At the DFT-r2SCAN level, the 96 O atoms in amorphous InGaZnO4 with a low mass density of 5.53 g cm⁻³ (quenched structure 7, no defects) (remark: not checked against measurements; a learned potential made the glass) shows a mean initial-state O 1s binding-energy shift (of the 6 bonded to 2 Ga and 1 Zn, relative to the mean of all) of 0.07 eV, a mean initial-state O 1s binding-energy shift (of the 4 bonded to 3 Ga, relative to the mean of all) of 0.29 eV, a mean initial-state O 1s binding-energy shift (of the 7 bonded to 1 Ga and 2 Zn, relative to the mean of all) of -0.26 eV, a mean initial-state O 1s binding-energy shift (of the 6 bonded to 2 In and 1 Ga, relative to the mean of all) of -0.13 eV, a mean initial-state O 1s binding-energy shift (of the 12 bonded to 2 In, 1 Ga and 1 Zn, relative to the mean of all) of 0.14 eV and a mean initial-state O 1s binding-energy shift (of the 6 bonded to 2 In and 1 Zn, relative to the mean of all) of -0.36 eV.